formula, space group, case, functional, remark, result
Be2SnGeP4, "I-4, no. 82", vacant phosphorus site (Va_P), DFT-HSE06, -, transition level above valence band (+1/0) 0.65 eV; transition level below conduction band (+1/0) 0.98 eV; transition level above valence band (0/-1) 1.13 eV; transition level below conduction band (0/-1) 0.50 eV
BaMg2F6, "P4/mmm, no. 123", "(1 1 2) surface, Mg-terminated, with 2 F beneath", DFT-r2SCAN, -, outer atoms move out from slab middle (Mg) -1.98 Å
Ti0.75Ru0.25O2, "P42/mnm, no. 136", randomly mixed alloy, DFT-r2SCAN, -, mean nearest neighbour distances (Ru–O) 1.98 Å; mean nearest neighbour distances (Ti–O) 1.96 Å
CsAuCl4, "C2/c, no. 15", "(0 0 1) surface, terminated by half a layer of Cs, with Cl beneath, from the bulk band edges", r2SCAN+rVV10, -, electron affinity 4.48 eV
Hf5Si3, "P63/mcm, no. 193", "(10-11) surface, terminated by half a layer of Hf, with Si beneath", DFT-r2SCAN, -, outer atoms move out from slab middle (Hf) -0.26 Å
LaMg2Al9, R-3m, "(10-11) surface, ending in half a plane of La over Al", DFT-r2SCAN, -, surface energy 0.95 J/m2
cubic Laves phase TmAl2, -, "(1 0 0) surface, terminated by half a layer of Al, with Tm beneath", DFT-r2SCAN, -, tensile surface stress averaged over directions 1.7 N/m
NaBaP3O9, "P212121, no. 19", interstitial sodium (Na_i), r2SCAN with HSE06 band edges, further charges may be stable, unpaired electrons (charge +1) 0.00; unpaired electrons (charge 0) 1
ZnIn2SnSb4, "I-42m, no. 121", "(1 1 0) surface, ZnSnSb2-terminated, with Sb beneath, from the bulk band edges", r2SCAN+rVV10, -, ionization energy 4.74 eV
Ni(IO3)2·2H2O, Pbca, -, r2SCAN+rVV10, -, exfoliation energy 40.5 meV/Å²; exfoliation energy 79 meV/atom; exfoliation energy without relaxing the layer 94.8 meV/Å²
1T'-MoTe2, -, "(0 0 1) surface, Te-terminated, with Te and Mo beneath", r2SCAN+rVV10, -, mean surface energy 0.18 J/m²; cleavage energy 22.7 meV/Å²; mean tensile surface stress averaged over directions 0.3 N/m
Ba3Ga2ZrO8, "P-3m1, no. 164", "(01-12) surface, terminated by O (out of BaO2), with BaO and Ga beneath", DFT-r2SCAN, -, outer atoms move out from slab middle (O) -0.78 Å